Computed values

r²SCAN+rVV10 run on Ni4MnCu3 (Fmm2) finished: magnetic moment per atom = 0.77 μ_B/atom
r²SCAN run on SnAuHf6 (Pm-3) finished: theoretical band-gap energy = 0.00 eV
GGA-PBEsol run on RhAlF6 (R-3), +3% [1-100] uniaxial strain finished: static dielectric constant κ = 5.3
GGA-PBEsol run on Ba3Te (C2/m) finished: mean atomic volume = 54.5 Å^3/atom
PET-OMat-S (machine-learned potential) run on HfNb2MoC4 (P2/m) finished: mean atomic volume = 11.4 Å^3/atom
PET-OMAD-S (machine-learned potential) run on Sn2GeSi7 (Imm2) finished: K0 = 72 GPa
r²SCAN+rVV10 run on NiO2F2 (P-1) (remark: without LO-TO splitting) finished: maximum zone-center phonon frequency (no LO-TO splitting) = 1251 cm-1
GGA-PBEsol run on Al4CuIr3 (P4/mmm) finished: softest optical mode frequency at q = 0 (negative if unstable) = 81.72 cm-1, ab-plane electron-phonon resistivity at room temperature = 11.56 μΩ cm, c-axis electron-phonon resistivity at room temperature = 21.94 μΩ cm, λep = 0.314, electron mean free path at room temperature = 12.20 nm
HSE06 run on Ga3InP2Sb2 (P-4m2), -3% biaxial strain in (001), no Poisson relaxation finished: softest optical mode frequency at q = 0 (negative if unstable) = 48.09 cm-1
BLYP run on Pd2CoSc3 (P4/mmm) finished: ΔEf = -0.79 eV/atom
GGA-PBEsol run on AlZr2Si2 (Immm) finished: softest optical mode frequency at q = 0 (negative if unstable) = 131.3 cm-1, λep = 0.346, electron mean free path at room temperature = 7.761 nm
r²SCAN run on MoTi (Fd-3m) finished: mean atomic volume = 15.9 Å^3/atom
GGA-PBEsol run on GaIn5P4Sb2 (P3m1) finished: GH = 25.63 GPa, polycrystalline Young's modulus (Hill) = 66.81 GPa, elastic stiffness c11 = 92.52 GPa, elastic stiffness c12 = 39.98 GPa, elastic stiffness c13 = 33.42 GPa, elastic stiffness c33 = 111.6 GPa
GGA-PBEsol run on Ir2Mg2P (P4/mbm) (remark: doubtful: the cell is unstable against strain in DFT) finished: elastic stiffness c11 = 172.9 GPa, elastic stiffness c12 = 282.2 GPa, elastic stiffness c13 = 80.94 GPa, elastic stiffness c33 = 186.8 GPa, elastic stiffness c44 = 39.58 GPa
LDA run on Ca2BaSb2 (P-3m1) finished: hole effective mass mh* harmonically averaged over directions = 0.510 m_e
GGA-PBEsol run on Ga6InAs7 (I-4m2) finished: elastic Debye temperature θD = 314.8 K
PBEsol on HSE06 bands + SOC run on ZnSiN2 (R3m), applied [1-100]–[0001] shear of +2.25% finished: directionally averaged electron mobility at room temperature = 757.9 cm²/(V s), orientation-averaged mobility of holes at room temperature = 47.66 cm²/(V s)
SG4 run on SnScMg2 (P4/mmm), under biaxial strain of +2.4% in the (001) plane finished: theoretical band-gap energy = 0.00 eV
PET-OMat-S (machine-learned potential) run on Pt2ZnNb (P4/mmm) finished: elastic stiffness c44 = 23.32 GPa, Poisson's ratio (Voigt–Reuss–Hill average) = 0.403, isotropic aggregate VP = 4.364 km/s, aggregate shear-wave velocity VS = 1.761 km/s, elastic Debye temperature θD = 236.4 K
PET-OMat-S (machine-learned potential) run on Ti2Zr2GeSi (P4mm), under biaxial strain of -1% in the (001) plane finished: softest optical mode frequency at q = 0 (negative if unstable) = 124.8 cm-1
PET-OMAD-S (machine-learned potential) run on CaNbNO2 (P4mm) finished: K0 = 103 GPa
MS2 run on Pd2Ta (Immm), +3.6% biaxial strain in (001), no Poisson relaxation (remark: doubtful: the average over energy may be far from the value at the Fermi level itself, and can even change the other way) finished: electronic DOS in a window of about ±0.2 eV centered on the Fermi energy = 0.645 states/eV per atom
PET-OMAD-S (machine-learned potential) run on CuW3 (Pm-3n) finished: ΔEf = 0.27 eV/atom
HSE06 run on B3N2P (C222), under 6 GPa finished: theoretical lowest direct bandgap = 2.376 eV
PET-OMAD-S (machine-learned potential) run on Ga2Cu2HfMg (P-3m1) finished: K0 = 84 GPa
OFR2 run on SrHg2In2 (I4/mmm) finished: mean atomic volume = 26.5 Å^3/atom
optB88-vdW run on RbKH2I4 (I222) finished: softest optical mode frequency at q = 0 (negative if unstable) = 24.04 cm-1
GGA-PBEsol run on Ag4ScY (C2/m), +1.5% biaxial strain in (010), no Poisson relaxation finished: electronic DOS in a window of about ±0.2 eV centered on the Fermi energy = 0.419 states/eV per atom, strain energy per atom = 5.571 meV/atom, average in-plane stress (tensile positive) = 2.973 GPa
r²SCAN run on YInSc4N6 (C2/m) finished: softest optical mode frequency at q = 0 (negative if unstable) = 135.0 cm-1, κl,avg (300 K) = 10.16 W/m·K, orientation-averaged phonon thermal conductivity at room temperature for isotopically pure material = 10.16 W/m·K
GGA-PBEsol run on Cu2HgGeSe2Te2 (Fmm2) finished: mean atomic volume = 25.3 Å^3/atom
GGA-PBEsol run on La6Ga2NO (Fm-3m) finished: K0 = 74 GPa
HISS run on CdHg3O4 (Pm) finished: theoretical band-gap energy = 1.75 eV